First-principles data

compound; space group; method; n-type PF_max at 600 K (AMSET, best axis) [μW/(cm K²)]; electrical conductivity at an electron concentration of 10¹⁹ cm⁻³ and 600 K (AMSET) [S/cm]; μn from AMSET at 600 K and 10¹⁹ electrons/cm³ [cm²/(V s)]
AgAuSiSe3; No. 9; AMSET without the carriers' screening of phonons (r2SCAN's bands fitted to HSE06's, with spin-orbit coupling); 7.5; 46; 29